Q: What does DFT (r2SCAN) give for an O atom (bonded to 3 In; 3.36 Å from the defect) at an O vacancy holding one H (charge +1; as H on metal; the missing O was bonded to 3 In; nearest metals In at 1.9 Å, In at 2.1 Å, In at 2.3 Å, In at 3.1 Å and Ga at 3.3 Å) in amorphous multicomponent oxide with In, Ga and Zn cations in a mole ratio of 2:1:1 (remark: such values missed their lab check; a learned potential made the glass)?
A: The ¹⁷O quadrupolar coupling constant C_Q is 3.58 MHz and the ηQ is 0.42.

Q: What does LAK on r2SCAN geometries give for an O atom (bonded to 2 In and 1 Ga; 3.20 Å from the defect) at interstitial H (charge +1; as a hydroxyl; nearest metals In at 2.6 Å, In at 2.6 Å, In at 3.0 Å, In at 3.4 Å and In at 3.4 Å) in In-Ga-O in the amorphous phase (In:Ga at. ratio 1:1) (remark: such values missed their lab check; a learned potential made the glass)?
A: The ¹⁷O quadrupolar coupling constant C_Q is 4.98 MHz.

Task: estimate the DFT (r2SCAN) result for an O atom (bonded to 1 Ga and 3 Zn; to 2 Ga and 2 Zn without the defect; 1.87 Å from the defect) at an O vacancy (charge +2; the missing O was bonded to 4 Zn; nearest metals Zn at 1.9 Å, Zn at 2.1 Å, Zn at 2.4 Å, Zn at 3.0 Å and Zn at 3.3 Å) in Ga-Zn-O in the amorphous phase (Ga:Zn at. ratio 1:2) (remark: such values missed their lab check; a learned potential made the glass; the sign means little, as η is near 1).
Answer: ¹⁷O quadrupolar coupling constant C_Q -2.70 MHz and ηQ 0.90

Task: estimate the DFT (r2SCAN) result for an O atom (bonded to 1 In and 2 Ga; 2.61 Å from the defect) at an O vacancy (charge +2; the missing O was bonded to 3 Ga; nearest metals Ga at 2.2 Å, Ga at 2.3 Å, Ga at 2.3 Å, Ga at 3.4 Å and In at 3.4 Å) in amorphous In-Ga oxide (In:Ga = 1:5) (remark: such values missed their lab check; a learned potential made the glass).
Answer: ¹⁷O quadrupolar coupling constant C_Q 4.65 MHz and ηQ 0.31